Calculated properties

| Compound | Symmetry | Theory | Remark | Energy of formation [eV per atom] |
|---|---|---|---|---|
| Sc2IrCoGa4 intermetallic | Amm2 | DFT-LDA | doubtful: it includes the strain energy of another functional's geometry | -0.67 |
| Hg1 In4 P4 Te1 | R3m | r²SCAN | - | -0.31 |
| CaPtPdGe2 (calcium platinum palladium germanide) | I-4m2 | HSE | - | -0.82 |
| PbCdSn2S4 | I4/mmm | GGA-PBEsol | - | -0.48 |